Computed values

Within PET-OMAD-S (machine-learned potential), Mg$_{6}$Ir$_{2}$Rh (space group P$\bar{3}$m1) is found to have a Hill-averaged shear modulus G$_{H}$ of 45.66 GPa, a Young's modulus (Voigt–Reuss–Hill average) of 117.2 GPa, an elastic stiffness c11 of 174.4 GPa, an elastic stiffness c12 of 72.85 GPa, an elastic stiffness c13 of 38.92 GPa and an elastic stiffness c33 of 166.1 GPa.
Sc$_{6}$Co$_{4}$NiPd (space group I4/mmm) was studied in PET-OMat-S (machine-learned potential), where its Hill-averaged shear modulus G$_{H}$ equals 44.14 GPa, its Young's modulus (Voigt–Reuss–Hill average) equals 116.6 GPa, its highest Γ-point phonon frequency of the simulation cell equals 279.9 cm⁻¹, its E$_{mix}$ (ref. Sc$_{3}$Co$_{2}$Pd and Sc$_{3}$Co$_{2}$Ni, both P4/mmm) equals 6.380 meV atom⁻¹, its ν$_{VRH}$ equals 0.321 and its longitudinal wave speed c$_{L}$ in a polycrystal equals 5.354 km/s.
Within LDA, Li$_{2}$TlI$_{3}$ (space group P$\bar{4}$m2) is found to have a Hill-averaged shear modulus G$_{H}$ of 5.91 GPa, a Young's modulus (Voigt–Reuss–Hill average) of 16.17 GPa, an elastic stiffness c11 of 35.03 GPa, an elastic stiffness c12 of 11.62 GPa and an elastic stiffness c13 of 15.01 GPa.
AlPSe$_{4}$ (space group I$\bar{4}$) was studied in PET-OMAD-S (machine-learned potential), where its Hill-averaged shear modulus G$_{H}$ equals 12.14 GPa, its Young's modulus (Voigt–Reuss–Hill average) equals 30.10 GPa, its elastic stiffness c11 equals 34.25 GPa, its elastic stiffness c12 equals 2.13 GPa, its elastic stiffness c13 equals 20.85 GPa and its elastic stiffness c33 equals 33.89 GPa.
In$_{3}$GaSb$_{4}$ (space group P$\bar{4}$m2) was studied in PET-OMat-S (machine-learned potential), where its Hill-averaged shear modulus G$_{H}$ equals 18.83 GPa, its Young's modulus (Voigt–Reuss–Hill average) equals 48.55 GPa, its elastic stiffness c11 equals 66.91 GPa, its elastic stiffness c12 equals 17.36 GPa, its elastic stiffness c13 equals 30.28 GPa and its elastic stiffness c33 equals 55.60 GPa.
In$_{4}$NPAs$_{2}$ (space group P$\bar{4}$m2) was studied in GGA-PBEsol, where its Hill-averaged shear modulus G$_{H}$ equals 28.98 GPa, its Young's modulus (Voigt–Reuss–Hill average) equals 76.48 GPa, its elastic stiffness c11 equals 117.8 GPa, its elastic stiffness c12 equals 40.86 GPa, its elastic stiffness c13 equals 56.78 GPa and its elastic stiffness c33 equals 91.48 GPa.
Within SevenNet-0 (machine-learned potential), Hf$_{2}$AlN (space group R$\bar{3}$m) is found to have a Hill-averaged shear modulus G$_{H}$ of 51.07 GPa, a Young's modulus (Voigt–Reuss–Hill average) of 138.0 GPa, an elastic stiffness c11 of 226.3 GPa, an elastic stiffness c12 of 111.5 GPa, an elastic stiffness c13 of 122.7 GPa and an elastic stiffness c33 of 220.8 GPa.
Within SevenNet-l3i5 (machine-learned potential), Ta$_{2}$AuAl (space group I4/mmm) is found to have a Hill-averaged shear modulus G$_{H}$ of 39.42 GPa, a Young's modulus (Voigt–Reuss–Hill average) of 110.9 GPa, an elastic stiffness c11 of 220.4 GPa, an elastic stiffness c12 of 178.5 GPa, an elastic stiffness c13 of 180.2 GPa and an elastic stiffness c33 of 271.1 GPa.
Na$_{2}$ThAs$_{2}$ (space group P$\bar{3}$m1) was studied in vdW-DF-cx, where its Hill-averaged shear modulus G$_{H}$ equals 27.06 GPa, its Young's modulus (Voigt–Reuss–Hill average) equals 67.44 GPa, its elastic stiffness c11 equals 92.96 GPa, its elastic stiffness c12 equals 29.01 GPa and its elastic stiffness c13 equals 27.28 GPa.
Within SevenNet-l3i5+D3(BJ) (machine-learned potential), Li$_{2}$Ga$_{2}$Se$_{3}$S (space group C2) is found to have a Hill-averaged shear modulus G$_{H}$ of 16.34 GPa, a Young's modulus (Voigt–Reuss–Hill average) of 43.20 GPa, a highest Γ-point phonon frequency of the simulation cell of 391.2 cm⁻¹, an E$_{mix}$ (ref. LiGaS$_{2}$ and LiGaSe$_{2}$, both I$\bar{4}$2d) of 1.900 meV atom⁻¹, a ν$_{VRH}$ of 0.322 and a longitudinal wave speed c$_{L}$ in a polycrystal of 3.939 km/s.
Within MACE-MPA-0 (machine-learned potential), Rb2I2BrCl (space group Cm) (1 + 1 superlattice) is found to have a Hill-averaged shear modulus G$_{H}$ of 3.24 GPa, a Young's modulus (Voigt–Reuss–Hill average) of 8.45 GPa, a highest Γ-point phonon frequency of the simulation cell of 195.0 cm⁻¹, a ν$_{VRH}$ of 0.303, a longitudinal wave speed c$_{L}$ in a polycrystal of 1.904 km/s and an isotropic aggregate V$_{S}$ of 1.013 km/s.
Ca$_{2}$MgTe$_{3}$ (space group P$\bar{3}$m1) was studied in PET-OMAD-S (machine-learned potential), where its Hill-averaged shear modulus G$_{H}$ equals 27.02 GPa, its Young's modulus (Voigt–Reuss–Hill average) equals 66.96 GPa, its elastic stiffness c11 equals 76.81 GPa, its elastic stiffness c12 equals 24.09 GPa, its elastic stiffness c13 equals 27.83 GPa and its elastic stiffness c33 equals 72.12 GPa.
VNi$_{5}$ (space group C2/m) was studied in MEAM (force field), where its Hill-averaged shear modulus G$_{H}$ equals 108.7 GPa, its Young's modulus (Voigt–Reuss–Hill average) equals 274.6 GPa, its ν$_{VRH}$ equals 0.263, its longitudinal wave speed c$_{L}$ in a polycrystal equals 6.432 km/s, its isotropic aggregate V$_{S}$ equals 3.649 km/s and its elastic Debye temperature θ$_{D}$ equals 532.5 K.
CdHg$_{4}$S$_{5}$ (space group I$\bar{4}$) was studied in Stillinger-Weber (force field), where its Hill-averaged shear modulus G$_{H}$ equals 27.21 GPa, its Young's modulus (Voigt–Reuss–Hill average) equals 71.89 GPa, its elastic stiffness c11 equals 98.81 GPa, its elastic stiffness c12 equals 48.92 GPa, its elastic stiffness c13 equals 53.10 GPa and its elastic stiffness c33 equals 94.74 GPa.
Within MACE-MPA-0 (machine-learned potential), Ag3Tl2BiO6 (space group C2/m) is found to have a Hill-averaged shear modulus G$_{H}$ of 20.79 GPa, a Young's modulus (Voigt–Reuss–Hill average) of 57.72 GPa, a highest Γ-point phonon frequency of the simulation cell of 473.3 cm⁻¹, a ν$_{VRH}$ of 0.389, a longitudinal wave speed c$_{L}$ in a polycrystal of 3.732 km/s and an isotropic aggregate V$_{S}$ of 1.593 km/s.
Within PET-OMAD-S (machine-learned potential), MgPbP$_{2}$ (space group I$\bar{4}$2d) is found to have a Hill-averaged shear modulus G$_{H}$ of 19.88 GPa, a Young's modulus (Voigt–Reuss–Hill average) of 52.80 GPa, an elastic stiffness c11 of 65.82 GPa, an elastic stiffness c12 of 43.02 GPa, an elastic stiffness c13 of 43.41 GPa and an elastic stiffness c33 of 69.19 GPa.
Cd3Hg2Se3Te2 (space group Cm) was studied in MACE-MPA-0+D3(BJ) (machine-learned potential), where its Hill-averaged shear modulus G$_{H}$ equals 11.82 GPa, its Young's modulus (Voigt–Reuss–Hill average) equals 32.36 GPa, its highest Γ-point phonon frequency of the simulation cell equals 179.4 cm⁻¹, its ν$_{VRH}$ equals 0.369, its longitudinal wave speed c$_{L}$ in a polycrystal equals 2.963 km/s and its isotropic aggregate V$_{S}$ equals 1.349 km/s.
Within PET-OMat-S (machine-learned potential), ZrCoAs (space group F-43m) is found to have a Hill-averaged shear modulus G$_{H}$ of 82.93 GPa, a Young's modulus (Voigt–Reuss–Hill average) of 206.2 GPa, an elastic stiffness c11 of 254.6 GPa, an elastic stiffness c12 of 73.49 GPa, an elastic stiffness c44 of 78.22 GPa and a ν$_{VRH}$ of 0.243.
Ti$_{3}$Rh (space group Pm$\bar{3}$n) was studied in PET-OMAD-S (machine-learned potential) (remark: doubtful: the cell is unstable against strain in DFT), where its Hill-averaged shear modulus G$_{H}$ equals 36.55 GPa, its Young's modulus (Voigt–Reuss–Hill average) equals 100.9 GPa, its elastic stiffness c11 equals 188.0 GPa, its elastic stiffness c12 equals 117.3 GPa, its elastic stiffness c44 equals 37.37 GPa and its ν$_{VRH}$ equals 0.381.
PtCuGa$_{2}$ (space group I$\bar{4}$m2) was studied in PET-OMat-S (machine-learned potential), where its Hill-averaged shear modulus G$_{H}$ equals 26.19 GPa, its Young's modulus (Voigt–Reuss–Hill average) equals 73.61 GPa, its elastic stiffness c11 equals 172.7 GPa, its elastic stiffness c12 equals 130.0 GPa, its elastic stiffness c13 equals 96.26 GPa and its elastic stiffness c33 equals 177.0 GPa.
Cu$_{4}$Zr$_{2}$Se$_{5}$S (space group Cm) was studied in GGA-PBEsol, where its Hill-averaged shear modulus G$_{H}$ equals 25.39 GPa, its Young's modulus (Voigt–Reuss–Hill average) equals 66.51 GPa, its highest Γ-point phonon frequency of the simulation cell equals 290.0 cm⁻¹, its E$_{mix}$ (ref. Cu$_{2}$ZrS$_{3}$ and Cu$_{2}$ZrSe$_{3}$, both C2/m) equals 7.798 meV atom⁻¹, its ν$_{VRH}$ equals 0.310 and its longitudinal wave speed c$_{L}$ in a polycrystal equals 3.896 km/s.
Co$_{2}$FeZn (space group P4/mmm) was studied in PET-OMat-S (machine-learned potential), where its Hill-averaged shear modulus G$_{H}$ equals 64.74 GPa, its Young's modulus (Voigt–Reuss–Hill average) equals 171.0 GPa, its elastic stiffness c11 equals 276.7 GPa, its elastic stiffness c12 equals 61.15 GPa, its elastic stiffness c13 equals 144.7 GPa and its elastic stiffness c33 equals 179.7 GPa.
HfAlS (space group P4/nmm) was studied in PET-OMAD-S (machine-learned potential), where its Hill-averaged shear modulus G$_{H}$ equals 36.45 GPa, its Young's modulus (Voigt–Reuss–Hill average) equals 99.52 GPa, its elastic stiffness c11 equals 158.5 GPa, its elastic stiffness c12 equals 154.8 GPa, its elastic stiffness c13 equals 62.01 GPa and its elastic stiffness c33 equals 233.7 GPa.
Within PET-OMAD-S (machine-learned potential), ZrCuAl$_{5}$ (space group P4/mmm) is found to have a Hill-averaged shear modulus G$_{H}$ of 45.39 GPa, a Young's modulus (Voigt–Reuss–Hill average) of 117.7 GPa, an elastic stiffness c11 of 163.5 GPa, an elastic stiffness c12 of 42.68 GPa, an elastic stiffness c13 of 78.80 GPa and an elastic stiffness c33 of 141.2 GPa.
Cd$_{4}$SSe$_{2}$Te (space group Pmm2) was studied in Stillinger-Weber (force field), where its Hill-averaged shear modulus G$_{H}$ equals 28.55 GPa, its Young's modulus (Voigt–Reuss–Hill average) equals 72.20 GPa, its ν$_{VRH}$ equals 0.265, its longitudinal wave speed c$_{L}$ in a polycrystal equals 3.988 km/s, its isotropic aggregate V$_{S}$ equals 2.256 km/s and its elastic Debye temperature θ$_{D}$ equals 244.8 K.
Ba2AuO2Br (space group R-3m) was studied in BEEF-vdW, where its Hill-averaged shear modulus G$_{H}$ equals 13.45 GPa, its Young's modulus (Voigt–Reuss–Hill average) equals 36.00 GPa, its elastic stiffness c11 equals 60.78 GPa, its elastic stiffness c12 equals 31.78 GPa and its elastic stiffness c13 equals 23.11 GPa.
Within SevenNet-0 (machine-learned potential), CuAuIn$_{2}$Te$_{4}$ (space group I$\bar{4}$) is found to have a Hill-averaged shear modulus G$_{H}$ of 10.25 GPa, a Young's modulus (Voigt–Reuss–Hill average) of 28.36 GPa, a highest Γ-point phonon frequency of the simulation cell of 149.7 cm⁻¹, an E$_{mix}$ (ref. AuInTe$_{2}$ and CuInTe$_{2}$, both I$\bar{4}$2d) of -2.591 meV atom⁻¹, a ν$_{VRH}$ of 0.384 and a longitudinal wave speed c$_{L}$ in a polycrystal of 2.935 km/s.
Within PET-MAD-S 1.6 (machine-learned potential), BaSrAuGe (space group R3m) is found to have a Hill-averaged shear modulus G$_{H}$ of 9.62 GPa, a Young's modulus (Voigt–Reuss–Hill average) of 24.43 GPa, an elastic stiffness c11 of 58.82 GPa, an elastic stiffness c12 of 9.72 GPa, an elastic stiffness c13 of 4.67 GPa and an elastic stiffness c33 of 21.96 GPa.
ZrAlSe (space group P4/nmm) was studied in PET-OMat-S (machine-learned potential), where its Hill-averaged shear modulus G$_{H}$ equals 42.62 GPa, its Young's modulus (Voigt–Reuss–Hill average) equals 111.1 GPa, its elastic stiffness c11 equals 135.5 GPa, its elastic stiffness c12 equals 110.3 GPa, its elastic stiffness c13 equals 53.54 GPa and its elastic stiffness c33 equals 145.9 GPa.
Within rigid-ion Morse (force field), Sr$_{2}$SiO$_{4}$ (space group Fddd) is found to have a Hill-averaged shear modulus G$_{H}$ of 26.70 GPa, a Young's modulus (Voigt–Reuss–Hill average) of 71.12 GPa, a ν$_{VRH}$ of 0.332, a longitudinal wave speed c$_{L}$ in a polycrystal of 5.113 km/s, an isotropic aggregate V$_{S}$ of 2.565 km/s and an elastic Debye temperature θ$_{D}$ of 342.6 K.
Within GGA-PBEsol, KCa2TaO5 (space group Immm) is found to have a Hill-averaged shear modulus G$_{H}$ of 60.16 GPa, a Young's modulus (Voigt–Reuss–Hill average) of 154.2 GPa, a ν$_{VRH}$ of 0.281, a longitudinal wave speed c$_{L}$ in a polycrystal of 6.328 km/s and an isotropic aggregate V$_{S}$ of 3.490 km/s.
Within GGA-PBEsol, Ba$_{2}$MgS$_{3}$ (space group Immm) is found to have a Hill-averaged shear modulus G$_{H}$ of 22.85 GPa, a Young's modulus (Voigt–Reuss–Hill average) of 59.41 GPa, a ν$_{VRH}$ of 0.300, a longitudinal wave speed c$_{L}$ in a polycrystal of 4.446 km/s and an isotropic aggregate V$_{S}$ of 2.377 km/s.